Compound; Symmetry; Case; Theory; Remark; ⁶⁹Ga nuclear quadrupole coupling eQV_zz/h [MHz]; Voronoi atomic spin population ρ [electrons]
GaN; -; Ge-on-Ga substitution next to a Li-on-Ga substitution, charge +1, spin 1, about C1 symmetry, nucleus: Ga with 4 N at 1.92 to 1.96 Å, 1.94 Å from the atom with the most spin; PBEsol on HSE06 geometries; -; -12.4; -0.001
c-In₂O₃; -; Ga-on-In substitution next to a Mo-on-In substitution, charge +1, spin 1, on the In site with 6 O at a mean 2.18 Å and the In site with 6 O at a mean 2.19 Å, about C1 symmetry, nucleus: Ga with 6 O at 2.00 to 2.24 Å, part of the defect, 3.35 Å from the atom with the most spin; DD-PBE0 on HSE06 geometries; -; 18.4; 0.010
β-Ga₂O₃; C2/m; In-on-Ga substitution next to a Li-on-Ga substitution, charge -1, spin 1/2, on the Ga site with 4 O at a mean 1.84 Å and the Ga site with 6 O at a mean 2.00 Å, about C1 symmetry, nucleus: Ga with 6 O at 1.84 to 2.12 Å, 4.21 Å from the atom with the most spin; DD-PBE0 on HSE06 geometries; -; -25.4; 0.000
MgO; -; Ga-on-Mg substitution next to a missing Mg atom, charge 0, spin 1/2, about Cs symmetry, nucleus: Ga with 6 O at 1.95 to 2.13 Å, part of the defect, 4.6 Å from the atom with the most spin; PBEsol on HSE06 geometries; HSE06, which gave the structure, may spread the hole too far; -8.34; 0.000
4H-SiC; -; B-on-Si substitution next to a Ga-on-Si substitution, 4H polytype, charge -1, spin 1/2, on the hexagonal site of Si and the hexagonal site of Si, about C1 symmetry, nucleus: Ga with 4 C at 1.98 to 2.15 Å, part of the defect, 2.15 Å from the atom with the most spin; r2SCAN on HSE06 geometries; -; 43.1; 0.056